Simulation summary

r²SCAN with half a core hole run on amorphous InGaZnO4 (cooled at 270 K/ps), O atom (neighbours Zn at 2.06 Å (which has 5 O), In at 2.10 Å (5 O), In at 2.14 Å (6 O), In at 2.30 Å (7 O)), defect-free, quenched sample 4, 1 eV broadening, energy scale calibrated to ZnO's measured peak (remark: not checked against measurements; a learned potential made the glass) finished: peak cross-section of the O K-edge absorption (1st of 3 peaks) = 1.05 Mb, peak cross-section of the O K-edge absorption (2nd of 3 peaks) = 0.87 Mb, peak cross-section of the O K-edge absorption (3rd of 3 peaks) = 0.94 Mb